Computed values

At the r2SCAN+rVV10 level, the (1110) ordered MgTe0.2Se0.8 surface (I-4m2) (outermost layer Mg5TeSe4, subsurface Mg5TeSe4, from the bulk band edges) shows a valence band maximum below the vacuum level of 5.9 eV.